First-principles data

We ran GGA-PBEsol on O at the coincidence interface of Rh(111) with Ti-terminated TiN(111) (one solute atom per 1.00 nm², matched at 16:13 surface cells, rotated by 13.9°, TiN strained by -0.4% and -0.4%) (remark: the same calculation in r2SCAN missed its lab check; an idealized interface, with no sites tried inside the TiN; the conductor would break within itself first) and found that its change in Griffith work of interfacial separation per solute atom (Rice-Wang, negative if embrittling), solute on the TiN fracture surface is -3.85 eV. We ran RPBE on Ti at the Mo(001)/TiN(001) coincidence interface (one solute atom per 0.79 nm², matched at 8:9 surface cells, rotated by 45°, TiN strained by -0.7% and -0.7%) (remark: the same calculation in r2SCAN missed its lab check; an idealized interface, with no sites tried inside the TiN) and found that its change in Griffith work of interfacial separation per solute atom (Rice-Wang, negative if embrittling), solute on the TiN fracture surface is 3.50 eV. When Al on Si sites at the (211) twin boundary in C11b WSi2 (one solute atom per 0.85 nm²) is calculated with GGA-PBEsol (remark: not checked against measurements), the ΔW_sep per solute atom (Rice-Wang), solute at the most stable site of either fracture surface, negative for embrittlement is 0.59 eV. When Zn at the Σ7 (21-30)[0001] symmetric tilt grain boundary in hcp Ru (one solute atom per 0.61 nm²) is calculated with r²SCAN (remark: only its sign was checked against measurements; the host has moments that may be an artifact), the Rice-Wang change in cleavage work per impurity atom (negative when embrittling), impurity left in place on cleavage is -0.57 eV and the solute-induced change in work of separation, without solute migration to a more stable surface site is -0.15 J/m². We ran RPBE on F at the Σ3 (111)[1-10] symmetric tilt grain boundary in fcc Rh (one solute atom per 0.75 nm²) (remark: only its sign in r2SCAN was checked against measurements) and found that its ΔW_sep per solute atom (Rice-Wang), solute at the most stable site of either fracture surface, negative for embrittlement is -3.45 eV. We ran GGA-PBEsol on phosphorus at the coincidence-lattice interface of ruthenium (0001) with the nitrogen-terminated (111) face of TiN (one solute atom per 1.01 nm², matched at 16:13 surface cells, rotated by 13.9°, TiN strained by 0.3% and 0.3%) (remark: the same calculation in r2SCAN missed its lab check; an idealized interface, with no sites tried inside the TiN) and found that its Δ(2γ_int) per solute atom in the Rice-Wang model, solute on the Ru fracture surface (negative = embrittling) is -1.85 eV. When Ni segregant at the N-terminated Cu(111)/TiN(111) coincidence interface (one solute atom per 0.66 nm², matched at 4:3 surface cells, rotated by 30°, TiN strained by -2.4% and -2.4%) is calculated with RPBE (remark: the same calculation in r2SCAN missed its lab check; an idealized interface, with no sites tried inside the TiN), the change in Griffith work of interfacial separation per solute atom (Rice-Wang, negative if embrittling), solute on the TiN fracture surface is 0.27 eV. We ran r²SCAN on the Al_Si substitution at the CSL Σ5 (210)[001] symmetric tilt boundary in CaF2-structured NiSi2 (one solute atom per 1.30 nm²) (remark: not checked against measurements; the cut leaves faces that lie above the crystal's plain ones) and found that its ΔW_sep per solute atom (Rice-Wang), solute at the most stable site of either fracture surface, negative for embrittlement is 0.38 eV, its Δ(2γ_int), solute at its most stable site on either fracture surface is 0.05 J/m² and its free surface segregation energy E_seg (bulk NiSi2 substitutional reference, solute in its lowest-energy site on either fracture surface, exothermic negative) is 0.43 eV. When Cl at the Σ13 (320)[001] symmetric tilt grain boundary in fcc Cu (one solute atom per 0.69 nm²) is calculated with RPBE (remark: only its sign in r2SCAN was checked against measurements), the Rice-Wang change in cleavage work per impurity atom (negative when embrittling), impurity left in place on cleavage is -2.52 eV. We ran RPBE on Si substituting for Al at the Σ5 (310)[001] symmetric tilt grain boundary in L1_2-Al3Sc (one solute atom per 1.06 nm²) (remark: not checked against measurements) and found that its Rice-Wang change in cleavage work per impurity atom (negative when embrittling), impurity left in place on cleavage is -0.23 eV. When Cu substituting for Al at the Σ3 (111)[1-10] symmetric tilt grain boundary in CsCl-type RuAl (one solute atom per 0.62 nm²) is calculated with GGA-PBEsol (remark: not checked against measurements; the fracture surfaces are metastable), the ΔW_sep per solute atom (Rice-Wang), solute at the most stable site of either fracture surface, negative for embrittlement is -0.17 eV. We ran RPBE on Ge at the Σ9 (114)[1-10] symmetric tilt grain boundary in bcc Mo (one solute atom per 0.84 nm²) (remark: only its sign in r2SCAN was checked against measurements) and found that its Rice-Wang change in cleavage work per impurity atom (negative when embrittling), impurity left in place on cleavage is -1.17 eV. We ran r²SCAN on interstitial C at the coincidence interface of tetragonal MoSi2(110) with Ta-terminated WC-type TaN(0001) (one solute atom per 0.71 nm², matched at 4:9 surface cells, rotated by 0.1°, TaN strained by 2.8% and 2.5%) (remark: this method missed its lab check; an idealized interface, with no sites tried inside the TaN; a lower, rearranged form isn't counted; the host has moments that may be an artifact; the conductor would break within itself first) and found that its change in Griffith work of interfacial separation per solute atom (Rice-Wang, negative if embrittling), solute on the MoSi2 fracture surface is -0.11 eV and its areal change in work of separation caused by the solute (negative if embrittling), solute on the MoSi2 fracture surface is -0.02 J/m². We ran r²SCAN on Cl replacing Ru at the coincidence interface between RuAl(110) and Ti(0001) (one solute atom per 1.26 nm², matched at 10:18 surface cells, rotated by 5.3°, Ti strained by -2.2% and -4.2%) (remark: this method missed its lab check; an idealized interface, with no sites tried inside the Ti; a lower structure may exist; a lower, rearranged form isn't counted; the conductor would break within itself first) and found that its change in Griffith work of interfacial separation per solute atom (Rice-Wang, negative if embrittling), solute on the RuAl fracture surface is -3.41 eV and its areal change in work of separation caused by the solute (negative if embrittling), solute on the RuAl fracture surface is -0.43 J/m². When Sn at the Cu(111)/B1-TaN(111) CSL interface (Ta termination) (one solute atom per 0.72 nm², matched at 13:9 surface cells, rotated by 13.9°, TaN strained by -2.3% and -2.3%) is calculated with r²SCAN (remark: this method missed its lab check; an idealized interface, with no sites tried inside the TaN; the partner has distorted; the conductor would break within itself first), the change in Griffith work of interfacial separation per solute atom (Rice-Wang, negative if embrittling), solute on the TaN fracture surface is -1.46 eV and the areal change in work of separation caused by the solute (negative if embrittling), solute on the TaN fracture surface is -0.33 J/m². When interstitial O at the coincidence interface of Pnma NiSi(010) with Ta-terminated WC-type TaN(0001) (one solute atom per 1.42 nm², matched at 5:19 surface cells, rotated by 7.4°, TaN strained by 3.5% and -3%) is calculated with GGA-PBEsol (remark: the same calculation in r2SCAN missed its lab check; an idealized interface, with no sites tried inside the TaN; the conductor would break within itself first), the change in Griffith work of interfacial separation per solute atom (Rice-Wang, negative if embrittling), solute on the NiSi fracture surface is -0.78 eV.